the gas-phase protolysis Pt(acac)2 + (CH3)2NNH2 → Pt(CH3N(CH3)NH)(acac) + Hacac, Hacac: acetylacetone (enol), acac: acetylacetonate by transition-state theory with Eckart tunneling on ωB97M-V//ωB97X-D3(BJ) (remark: this method missed its lab check on rates; part of the path wasn't followed, so the barrier may be higher) -> log10 of the reaction probability per collision (100 °C, high-pressure limit) -18.5, log10 of the reaction probability per collision (200 °C, high-pressure limit) -15.8, log10 of the reaction probability per collision (300 °C, high-pressure limit) -14.1, log10 of the reaction probability per collision (400 °C, high-pressure limit) -12.9
gas-phase reaction Sn(CH3)I3 + HI → SnI4 + CH4 by transition-state theory with Eckart tunneling on ωB97M-V//ωB97X-D3(BJ) (remark: this method missed its lab check on rates) -> log10 of the reaction probability per collision (100 °C, high-pressure limit) -24.9, log10 of the reaction probability per collision (200 °C, high-pressure limit) -20.7, log10 of the reaction probability per collision (300 °C, high-pressure limit) -17.9, log10 of the reaction probability per collision (400 °C, high-pressure limit) -15.9
gas-phase abstraction Rh(C2H4)2(acac) + Cl → Rh(CH3C(O)CHC(CH2)O)(C2H4)2 + HCl, acac: acetylacetonate by transition-state theory with Eckart tunneling on ωB97M-V//ωB97X-D3(BJ) (remark: not checked against measurements; a lower saddle may exist; the pair may be trapped as a complex) -> log10 of the reaction probability per collision (100 °C, high-pressure limit) -1.2, log10 of the reaction probability per collision (200 °C, high-pressure limit) -1.4, log10 of the reaction probability per collision (300 °C, high-pressure limit) -1.6, log10 of the reaction probability per collision (400 °C, high-pressure limit) -1.7
gas-phase reaction Zn(C2H5)(OH) + H2O → Zn(OH)2 + C2H6 by transition-state theory with Eckart tunneling on ωB97M-V//ωB97X-D3(BJ) (remark: this method missed its lab check on rates) -> log10 of the reaction probability per collision (100 °C, high-pressure limit) -16.2, log10 of the reaction probability per collision (200 °C, high-pressure limit) -13.8, log10 of the reaction probability per collision (300 °C, high-pressure limit) -12.2, log10 of the reaction probability per collision (400 °C, high-pressure limit) -11.0
gas-phase protolysis MoH2Cp2 + (CH3)3CNH2 → MoH((CH3)3CNH)Cp2 + H2 by transition-state theory with Eckart tunneling on ωB97M-V//ωB97X-D3(BJ) (remark: this method missed its lab check on rates) -> log10 of the reaction probability per collision (100 °C, high-pressure limit) -44.8, log10 of the reaction probability per collision (200 °C, high-pressure limit) -36.6, log10 of the reaction probability per collision (300 °C, high-pressure limit) -31.2, log10 of the reaction probability per collision (400 °C, high-pressure limit) -27.4
gas-phase protolysis Ti(CH3)2Cp2 + HI → Ti(CH3)2CpI + CpH by transition-state theory with Eckart tunneling on ωB97M-V//ωB97X-D3(BJ) (remark: this method missed its lab check on rates) -> log10 of the reaction probability per collision (100 °C, high-pressure limit) -20.1, log10 of the reaction probability per collision (200 °C, high-pressure limit) -16.7, log10 of the reaction probability per collision (300 °C, high-pressure limit) -14.5, log10 of the reaction probability per collision (400 °C, high-pressure limit) -12.9
the gas-phase silylation Ni(CH2CHCH2)Cp + SiHCl3 → Ni(SiCl3)Cp + CH3CHCH2 by transition-state theory with Eckart tunneling on ωB97M-V//ωB97X-D3(BJ) (remark: not checked against measurements; part of the path wasn't followed, so the barrier may be higher; needs a change of spin, so may be far slower) -> log10 of the reaction probability per collision (100 °C, singlet path, high-pressure limit) -12.9, log10 of the reaction probability per collision (200 °C, singlet path, high-pressure limit) -11.4, log10 of the reaction probability per collision (300 °C, singlet path, high-pressure limit) -10.3, log10 of the reaction probability per collision (400 °C, singlet path, high-pressure limit) -9.6
the gas-phase protolysis Sn(CH3)4 + CH3CH2OH → Sn(CH3CH2O)(CH3)3 + CH4 by transition-state theory with Eckart tunneling on ωB97M-V//ωB97X-D3(BJ) (remark: this method missed its lab check on rates) -> log10 of the reaction probability per collision (100 °C, high-pressure limit) -23.1, log10 of the reaction probability per collision (200 °C, high-pressure limit) -19.4, log10 of the reaction probability per collision (300 °C, high-pressure limit) -16.8, log10 of the reaction probability per collision (400 °C, high-pressure limit) -15.0
gas-phase oxidative addition RhCp(CO) + H2S → RhHCp(SH)(CO) by transition-state theory with Eckart tunneling on ωB97M-V//ωB97X-D3(BJ) (remark: this method missed its lab check on rates; in ωB97M-V at 300 °C it's limited by collisions, so only an upper bound; overstated, as the saddle lies below the reactants; may be far slower at low pressure) -> log10 of the reaction probability per collision (100 °C, high-pressure limit) 0.0, log10 of the reaction probability per collision (200 °C, high-pressure limit) 0.0, log10 of the reaction probability per collision (300 °C, high-pressure limit) 0.0, log10 of the reaction probability per collision (400 °C, high-pressure limit) 0.0